Simulation summary

With r2SCAN with HSE06 band edges, we obtain for aluminum incorporated on the magnesium sublattice in CaMg$_3$SiN$_4$ (I4$_1$/a, #88) (on the 16f position with (x, y, z) = (0.03, 0.09, 0.56)) an emission width at 300 K (hole capture at charge 0) of 0.63 eV. Calculations on carbon incorporated on the nitrogen sublattice in Zn$_2$GaPN$_4$ (I-4, #82) with r2SCAN with HSE06 band edges yield an emission width at 300 K (electron capture at charge 0) of 0.51 eV. With r2SCAN with HSE06 band edges, we obtain for a tellurium-on-fluorine antisite in Sr$_2$TeF$_2$ (I4/mmm, #139) an emission width at 300 K (electron capture at charge 0) of 0.48 eV. With r2SCAN with HSE06 band edges, we obtain for interstitial N in Sr5Ti2N6 (C2/c) an emission width at 300 K (hole capture at charge -1) of 0.54 eV. With r2SCAN with HSE06 band edges, we obtain for a germanium-on-cadmium antisite in BeCdGe$_2$P$_4$ (I-4, #82) (remark: further charges may be stable) an emission width at 300 K (hole capture at charge +1) of 0.29 eV. Calculations on hydrogen in an interstitial position in tialite (aluminum titanate) with r2SCAN with HSE06 band edges yield an emission width at 300 K (hole capture at charge 0) of 0.61 eV. Calculations on barium incorporated on the rubidium sublattice in Rb$_2$AgNbS$_4$ (Fddd, #70) with r2SCAN+rVV10 with HSE06 band edges (remark: further charges may be stable) yield an emission width at 300 K (hole capture at charge 0) of 0.32 eV. Calculations on carbon incorporated on the silicon sublattice in α-quartz silica (P3$_2$21, #154) with r2SCAN with HSE06 band edges yield an emission width at 300 K (electron capture at charge +1) of 1.06 eV. With r2SCAN with HSE06 band edges, we obtain for zirconium incorporated on the lutetium sublattice in fergusonite lutetium niobate (remark: further charges may be stable) an emission width at 300 K (hole capture at charge 0) of 0.64 eV. With r2SCAN with HSE06 band edges, we obtain for titanium incorporated on the niobium sublattice in corundum-type Mg$_4$Nb$_2$O$_9$ (remark: further charges may be stable) an emission width at 300 K (electron capture at charge 0) of 0.67 eV. With HSE06, we obtain for titanium in an interstitial position in monoclinic hafnia an emission width at 300 K (hole capture at charge +2) of 0.64 eV. Calculations on Cr on Y's site in Y2OS2 (P21/c) (site 4e at 0.36 0.55 0.25) with r2SCAN with HSE06 band edges (remark: further charges may be stable) yield an emission width at 300 K (electron capture at charge 0) of 0.51 eV. With HSE06, we obtain for magnesium incorporated on the silicon sublattice in alpha-silicon nitride (6c position, (x, y, z) = (0.09, 0.83, 0.29)) (remark: further charges may be stable) an emission width at 300 K (electron capture at charge -1) of 0.69 eV. Calculations on O on P's site in ZnSnP14 (Pnma) (site 8d at 0.14 0.05 0.12) with r2SCAN with HSE06 band edges yield an emission width at 300 K (hole capture at charge -1) of 0.40 eV. Calculations on an aluminum monovacancy in ordered Ga$_{1.5}$Al$_{0.5}$O$_3$ (R-3, #148) with r2SCAN with HSE06 band edges yield an emission width at 300 K (electron capture at charge -2) of 0.72 eV. With r2SCAN with HSE06 band edges, we obtain for an oxygen self-interstitial in orthorhombic scandium molybdate (remark: further charges may be stable) an emission width at 300 K (hole capture at charge -2) of 0.72 eV.